Calculated properties

Crystal  System  Method  Remark  Electronic energy difference (triplet minus quintet) [eV]
gaseous Co(O)H  name: hydridooxocobalt  PBE0-D3(BJ)//ωB97X-D3(BJ)  the triplet is spin-contaminated, so the true gap may differ much  0.52
gaseous Mo(PMe3)2  name: bis(trimethylphosphine)molybdenum  r2SCAN-D4//ωB97X-D3(BJ)  -  0.03
gaseous Ru(dmae)⁻  quintet, anion of: (2-dimethylaminoethoxo)ruthenium  B2GP-PLYP-D3(BJ)//ωB97X-D3(BJ)  -  0.41
gaseous Nb(NH2)  name: amidoniobium  r2SCAN-D4//ωB97X-D3(BJ)  the triplet is spin-contaminated, so the true gap may differ much  0.50